Computed values

Within r2SCAN, gold-197 Mössbauer spectra of FePdAu (space group I4mm) is found to have a quadrupole splitting (QS) at the Au site of 0.37 mm/s, a principal component of the electric field gradient at the gold site of 3.46 ×10²¹ V/m² and a η of the EFG at Au of 0.00.
Within r2SCAN, gold-197 Mössbauer spectra of Sc5Au2Sb (space group I4/mcm) is found to have a quadrupole splitting (QS) at the Au site of 2.53 mm/s, a principal component of the electric field gradient at the gold site of 20.8 ×10²¹ V/m² and a η of the EFG at Au of 0.98.
Within r²SCAN+rVV10, the 197Au Mössbauer spectrum of AuSn3Sb2 (space group Immm) is found to have a quadrupole splitting (QS) at the Au site of -1.46 mm/s, a principal component of the electric field gradient at the gold site of -13.4 ×10²¹ V/m² and a η of the EFG at Au of 0.41.
Gold-197 Mössbauer spectra of Mn2NiAuN (space group P4/mmm) was studied in r2SCAN, where its quadrupole splitting (QS) at the Au site equals -0.72 mm/s, its principal component of the electric field gradient at the gold site equals -6.83 ×10²¹ V/m² and its η of the EFG at Au equals 0.00.